Calculated properties

Crystal  Space group  Case  Method  Wavenumber of the lowest-lying optical phonon at the Brillouin zone centre (negative if imaginary) [1/cm]
TaNiCu2  #123  -  DFT-PBEsol  136.5
Ta3W2Ru  P4/mmm  -  SevenNet-l3i5 (machine-learned potential)  49.01
Ir3Au  #166  -1% biaxial strain in the (0001) plane  DFT-r2SCAN  55.75
Cs2AuPbF6  #225  -  DFT-r2SCAN  52.75
VMoF6  R-3  +1.5% uniaxial strain along [11-20]  HISS  88.89
Ca2Ni  #140  -  DFT-PBEsol  -94.58
NbS2F2  #2  at 1 GPa  SevenNet-l3i5+D3(BJ) (machine-learned potential)  123.2
Tl3InP2Sb2  #5  -  DFT-r2SCAN  29.40
beta-indium(II) selenide  -  -  r²SCAN+D3(BJ)  16.84
Sr2Mg2Zn2Si3Ge  C2  on the lattice of Sr2Mg2Au2Si3Ge  DFT-r2SCAN  92.30
dizirconium silicide  #140  +1.6% biaxial strain in the (001) plane  PET-OMat-S (machine-learned potential)  137.0
SbS  P-3m1  +1.5% shear strain between [11-20] and [0001]  PET-OMat-S+D3(BJ) (machine-learned potential)  17.89